| formula | system | functional | remark | result |
|---|---|---|---|---|
| a free-standing (001) film of 8 cation layers cut from tetragonal (P42/nmc) Hf0.5Zr0.5O2 | indexed on a 3.6 × 3.6 × 5.2 Å cell, Hf and Zr in alternate planes, bare | r2SCAN on r2SCAN+rVV10 geometries | not checked against measurements | surface energy per unit area (mean of both faces) 1.43 J/m²; energy with respect to the bulk monoclinic (P21/c) phase 399.1 meV per cation; energy of the parent bulk crystal relative to the bulk monoclinic (P21/c) phase 113.7 meV per cation; magnitude of the vacuum-level step across the film 0.00 eV |
| freestanding (100)-oriented ZrO2 thin film 6 cation layers thick, cut from the ferroelectric orthorhombic Pca2_1 phase | polar axis c, at -1.5% biaxial strain, bare | LDA on r2SCAN+rVV10 geometries | not checked against measurements | surface energy per unit area (mean of both faces, relative to the equally strained crystal) 1.77 J/m²; energy relative to the unstrained bulk monoclinic (P21/c) phase 495.1 meV per cation; ΔE_bulk of the parent crystal at the same strain vs. the strain-free m-phase (P21/c) 35.5 meV per cation; magnitude of the vacuum-level step across the film 0.00 eV |
| freestanding (111)-oriented monoclinic HfO2 (P21/c) thin film with a thickness of 5 cation layers | with 5 H2O taken up on each face per 49 Å² cell | LDA on r2SCAN+rVV10 geometries | the same calculation in r2SCAN+rVV10 missed its lab check | surface energy per unit area (mean of both faces, relative to the crystal and free H2O at 0 K) -0.97 J/m²; total-energy change on adsorption per H2O added to the pristine slab (negative if stabilizing) -1.584 eV |